First-principles data

r2SCAN meta-GGA predicts that an In atom (neighbours O at 2.06, 2.09, 2.12 and 2.22 Å; H at 1.82 Å; nearest metal In at 3.20 Å; 1.82 Å from the defect) at an O vacancy holding two H (charge 0; as one H on metal and a hydroxyl; the missing O was bonded to 3 In; nearest metals In at 2.0 Å, In at 2.1 Å, In at 2.3 Å, Zn at 3.0 Å and Zn at 3.2 Å) in amorphous InGaZnO4 (remark: such values missed their lab check, which had only other elements; a learned potential made the glass; it may ionize in a larger cell; includes a lasting rearrangement of the glass) has a ¹¹⁵In quadrupolar coupling constant C_Q of -102 MHz and an EFG asymmetry parameter η of 0.69.